monoclinic In₈Te₁₂Se₃ (C2/c, monoclinic) | r2SCAN+rVV10 | formation energy -0.4 eV per atom
Zr4Ta2C5 (C2/m) | r2SCAN | elongation of the equilibrium shape 1.04 | flatness of the equilibrium shape 1 | share of the equilibrium shape on its main form of face 66 % | mean surface energy of the equilibrium shape 1.96 J/m² | formation energy of a 5 nm particle -0.681 eV per atom | sphericity of the equilibrium shape 0.82
monoclinic Na₇Sr₈Mn₈SnH₄₈ (Cm, monoclinic) | r2SCAN | density 3.04 g/cm³ | energy above competing phases 13 meV/atom | cohesive energy 2.59 eV/atom
tetragonal Fe₄CoSiB₂ (I4/mcm, tetragonal), (001) face | r2SCAN | surface energy 2.2 J/m²
CuAu-type In₀.₅Ga₀.₅As, (112) face | the study of adsorption in HSE06+D4 (starting from r2SCAN+rVV10's structures) | adsorption energy of O by HSE06+D4 1.03 eV | adsorption energy of S by HSE06+D4 -0.08 eV | adsorption energy of O less that of S by HSE06+D4 1.104 eV
rhombohedral CdInPSe (R3m, rhombohedral) | r2SCAN+rVV10 | formation energy -0.5 eV per atom
triclinic KAg₁₅Ga₁₆Se₂₄S₈ (P1, triclinic) | HSE06 | volume 25 Å³ per atom
YSb3Se6 (P21/m) | r2SCAN | formation energy -0.8 eV per atom
full-Heusler Ni₂MnGe | r2SCAN | volume 12 Å³ per atom
cubic Lu₂Mn₂O₇ (Fd-3m, cubic) | r2SCAN | volume 11 Å³ per atom
Ba2ThS4 (I-42d) | r2SCAN | volume 27 Å³ per atom
orthorhombic Rb₄SnO₃ (Pbca, orthorhombic), Kr on the Rb site (KrRb) | r2SCAN+rVV10, against HSE06's band edges | defect's acceptor level, above the valence-band top 0.86 eV | defect's deepest level, from the nearer band edge 0.86 eV
orthorhombic MgPd₂ (Pnma, orthorhombic) | r2SCAN | volume 15 Å³ per atom
tetragonal tantalum tetratelluride (P4/mcc, tetragonal), (210) face | r2SCAN | surface energy 0.1 J/m²
rhombohedral Zr₅Sn₂C₃ (R-3m, rhombohedral), (0001) face | r2SCAN | adsorption energy of H by r2SCAN -1.531 eV | adsorption energy of CO by r2SCAN -3.23 eV | adsorption energy of H less that of CO by r2SCAN 1.70 eV
cubic TcSi (P2₁3, cubic), (110) face | the study of adsorption in BEEF-vdW (on RPBE's structures) | spread of the adsorption energy of H over BEEF-vdW's ensemble 0.08 eV | spread of the adsorption energy of CO over BEEF-vdW's ensemble 0.13 eV | spread of the adsorption energy of H less that of CO over BEEF-vdW's ensemble 0.08 eV
orthorhombic Ce₃Rh₄Si₄ (Immm, orthorhombic) | r2SCAN (remark: the magnetic order is undecided) | largest atomic moment 0.79 μB | magnetisation 0.14 T | size of the spin polarisation at Fermi level 51 % | lead of parallel spins over the best other order 0.0 meV per magnetic atom
monoclinic PbMg₇Cd₁₆Se₁₆S₈ (Pm, monoclinic) | HSEsol | calculated band gap 1.7 eV
cubic La₇YAl₈O₂₄ (Pm-3m, cubic), (110) face | r2SCAN (remark: perhaps lowered by a distortion) | surface energy 2.0 J/m²
tetragonal Co₄Be₃Ge (P4/mmm, tetragonal), (113) face, non-spin-polarized | r2SCAN+rVV10 | surface energy 3.1 J/m²
rhombohedral Sn₃Sb₄ (R-3m, rhombohedral) | r2SCAN+rVV10 | bulk modulus 45 GPa
tetragonal CsMnP (P4/nmm, tetragonal) | r2SCAN+rVV10 | formation energy -0.7 eV per atom
zinc-blende AlAs (F-43m), (110) surface | r2SCAN+rVV10 | semilocal electron affinity 3.86 eV | semilocal ionisation energy 5.61 eV [measured: AlAs (F-43m): ionisation energy 6 eV; AlAs (zincblende, F-43m): electron affinity 3.5 eV (298 K)]
Bi2SeS2 (R-3m) | r2SCAN+D4 | bulk modulus 32 GPa